Calculated properties

* Ba₂RaAl₃Si₃H₃ in R3: PBEsol electron effective mass 0.25 m_0
* Hf5SSe9 in Cm: rev-vdW-DF2 (remark: doubtful) electron effective mass 0.44 m_0
* La₂SnI₂ in P3̄m1, 2D form, 2-layer: rVV10 (remark: doubtful: the gap is so narrow that the bands may be inverted) electron effective mass 0.22 m_0
* SnPb₅SeS₅ in Pm: r2SCAN electron effective mass 0.18 m_0